Calculated properties

[GAM] trigonal Hg3Zn3SSe5 (space group P3m1, trigonal), biaxially strained by +1.2% in the (0001) plane: strain energy = 1.623 meV atom⁻¹, average in-plane stress (σ_xx + σ_yy)/2 (tensile > 0) = 0.895 GPa
[DFT-PBEsol] cubic NiPt3Si8 (space group Pm-3m, cubic), biaxially strained by -1.2% in the (110) plane (remark: doubtful): strain energy = 1.026 meV atom⁻¹
[r²SCAN+SOC] CuAl2-type AgIn2, +1.5% strain along [001], no Poisson relaxation (remark: doubtful: the k-mesh, or the interpolation on it, may be too coarse): strain energy = 1.211 meV atom⁻¹, uniaxial stress (tension positive) = 1.285 GPa
[PET-OMat-S (machine-learned potential)] monoclinic ordered Ga0.25Al0.75P0.5Sb0.5 (space group Cm, monoclinic), biaxially strained by +3% in the (001) plane: strain energy = 14.82 meV atom⁻¹, average in-plane stress (σ_xx + σ_yy)/2 (tensile > 0) = 3.053 GPa
[PET-OMat-S+D3(BJ) (machine-learned potential)] monoclinic K2Li2HfS4 (space group C2/m, monoclinic), under +3.38% shear between [010] and [001]: strain energy = 1.233 meV atom⁻¹, shearing stress = 0.567 GPa
[PET-OMAD-S (machine-learned potential)] tetragonal Ru3Ni2Cu (space group P4mm, tetragonal), biaxially strained by -0.75% in the (001) plane: strain energy = 1.261 meV atom⁻¹, average in-plane stress (σ_xx + σ_yy)/2 (tensile > 0) = -2.217 GPa
[PET-OMAD-S (machine-learned potential)] tetragonal Sn2TiO4 (space group P42/mbc, tetragonal), -3% uniaxial deformation along [110]: strain energy = 4.276 meV atom⁻¹, uniaxial stress (tension positive) = -3.052 GPa
[SevenNet-0 (machine-learned potential)] Mn3Pt (space group P-4m2), +0.8% uniaxial strain along [100] (remark: doubtful): strain energy = 0.252 meV atom⁻¹, uniaxial stress (tension positive) = 0.796 GPa